DFT results

Nb8Al (Fmmm, no. 69) by DFT-r2SCAN -> volume 18 Å³ per atom
MgAgIn2 (R-3m, no. 166) by DFT-r2SCAN -> volume 22 Å³ per atom
K5TlF6 (C2/m, no. 12) by DFT-r2SCAN -> volume 19 Å³ per atom
TlSrSbI6 (P312, no. 149) by r2SCAN+rVV10 -> volume 45 Å³ per atom
ZrPt12In3 (P4/mmm) by DFT-r2SCAN -> volume 16 Å³ per atom
Na4LaCe3S8 (R-3m, no. 166) by DFT-r2SCAN -> volume 25 Å³ per atom
Tl2YNpSe4 (P2/m, no. 10) by r2SCAN+rVV10 -> volume 29 Å³ per atom
Ra2In2O5 (Ima2, no. 46) by DFT-r2SCAN -> volume 18 Å³ per atom